Calculated properties

Cs<sub>2</sub>I<sub>6</sub>LiSb [No. 225], -1.5% biaxial strain parallel to (001) by DFT (PBEsol) => density 4.782 g/cm³, mean distance to the nearest neighbour 3.132 Å, shortest distance from Li to its first shell of neighbours 2.842 Å, longest distance from Li to its first shell of neighbours 2.968 Å, strain normal to the (001) plane 1.046 %
CaCl<sub>2</sub> [No. 225] by DFT (PBEsol) => density 2.529 g/cm³, mean distance to the nearest neighbour 2.871 Å, lattice constant a 6.631 Å, mean distance from the Ca site to its 8 nearest neighbours 2.871 Å [expt.: CaCl2 (Pnnm): density = 2.205 g/cm³ (specific gravity)]
InLi [No. 227] by DFT (PBE) => density 4.980 g/cm³, mean distance to the nearest neighbour 2.976 Å, lattice constant a 6.874 Å, mean distance from the In site to its 8 nearest neighbours 2.976 Å [expt.: density = 5.158 g/cm³ (single crystal, 293 K), a = 6.8 Å (B32)]
As<sub>5</sub>B<sub>4</sub>Sc [No. 160] by DFT (PBEsol) => density 4.989 g/cm³, mean distance to the nearest neighbour 2.125 Å, lattice constant a 3.362 Å, lattice constant c 47.22 Å, mean distance from the As site to its first shell of neighbours 2.064 Å
W, -4.5% biaxial strain parallel to (001) by DFT (PBE) => density 19.93 g/cm³, mean distance to the nearest neighbour 2.714 Å, shortest distance from W to its first shell of neighbours 2.714 Å, longest distance from W to its first shell of neighbours 2.714 Å, strain normal to the (001) plane 4.282 % [expt.: unstrained W (bcc, Im-3m): density = 19.35 g/cm³ (298 K, uncertain)]
AlAsGaN [No. 156] by DFT (r2SCAN) => density 4.662 g/cm³, mean distance to the nearest neighbour 2.058 Å, lattice constant a 3.583 Å, lattice constant c 5.948 Å, mean distance from the As site to its 4 nearest neighbours 2.362 Å
TiSi2O6 [C222], P2 order with 33% unlike pairs by DFT (PBE) => density 2.310 g/cm³, mean distance to the nearest neighbour 1.676 Å, lattice constant a 5.303 Å, lattice constant b 9.156 Å, lattice constant c 11.85 Å
Ge2ZrSiO6 [Amm2] by DFT (r2SCAN) => density 4.699 g/cm³, mean distance to the nearest neighbour 1.808 Å, lattice constant a 7.051 Å, lattice constant b 5.688 Å, lattice constant c 6.353 Å, mean distance from the Si site to its 6 nearest neighbours 2.022 Å
La2MoO6 [R-3] by DFT (PBE) => density 4.239 g/cm³, mean distance to the nearest neighbour 2.021 Å, lattice constant a 6.410 Å, lattice constant c 15.52 Å, mean distance from the Mo site to its 6 nearest neighbours 1.932 Å
O<sub>6</sub>Pb<sub>2</sub>SnZr [No. 123] by DFT (PBEsol) => density 8.626 g/cm³, mean distance to the nearest neighbour 2.216 Å, lattice constant a 5.793 Å, lattice constant c 4.132 Å, mean distance from the Sn site to its 6 nearest neighbours 2.045 Å
Zn3Sn2Te5 [C2/m] by DFT (PBEsol) => density 6.893 g/cm³, mean distance to the nearest neighbour 2.854 Å, lattice constant a 13.10 Å, lattice constant b 5.976 Å, lattice constant c 9.272 Å, β of the conventional cell 134.7 °
TaW2N3 [P-6m2] by DFT (PBEsol) => density 15.94 g/cm³, mean distance to the nearest neighbour 2.189 Å, lattice constant a 2.875 Å, lattice constant c 8.595 Å, mean distance from the W site to its 6 nearest neighbours 2.187 Å
Au2Pb [Fd-3m], +1% biaxial strain in the (001) plane by DFT (PBEsol) => density 15.76 g/cm³, mean distance to the nearest neighbour 2.963 Å, shortest distance from Au to its first shell of neighbours 2.809 Å, longest distance from Au to its first shell of neighbours 2.839 Å, strain normal to the (001) plane -1.183 %
HgPb<sub>2</sub>SnTe<sub>4</sub> [No. 139] by DFT (PBEsol) => density 8.256 g/cm³, mean distance to the nearest neighbour 3.105 Å, lattice constant a 6.310 Å, lattice constant c 25.14 Å
fluorite-type PtSn<sub>2</sub> by DFT (PBEsol) => density 10.73 g/cm³, mean distance to the nearest neighbour 2.791 Å, lattice constant a 6.444 Å, mean distance from the Sn site to its 4 nearest neighbours 2.791 Å [expt.: a = 6.425 Å (fluorite type)]
SnZnSeTe [P3m1] by DFT (PBEsol) => density 5.039 g/cm³, mean distance to the nearest neighbour 2.617 Å, lattice constant a 4.240 Å, lattice constant c 8.269 Å, mean distance from the Sn site to its 4 nearest neighbours 2.987 Å